Simulation summary

| Formula | Functional | Remark | Result |
|---|---|---|---|
| P63/mmc Mg(10-10) on I41/amd YVO4(110) | r2SCAN+rVV10 | - | smallest cross-interface atomic separation 2.02 Å; interfacial dipole shift -0.987 eV |
| film of PtS (112) (P4_2/mmc) on TaON (100) (P2_1/c), fit 2 | r2SCAN+rVV10 | - | W_sep 0.653 J/m^2; smallest cross-interface atomic separation 2.09 Å; interfacial dipole shift 0.826 eV |
| P6/mmm CoSn(10-10) on P63/mmc CuS(0001) | r2SCAN+rVV10 | - | smallest cross-interface atomic separation 2.08 Å |
| LaSc0.5Y0.5O3/Ba0.5Sr0.5Hf0.25Ti0.75O3 on YLuO3(001) | a dielectric-dependent hybrid+SOC | this method failed a lab check: barrier for electrons | barrier height for electrons going from LaSc0.5Y0.5O3 to Ba0.5Sr0.5Hf0.25Ti0.75O3 -2.97 eV |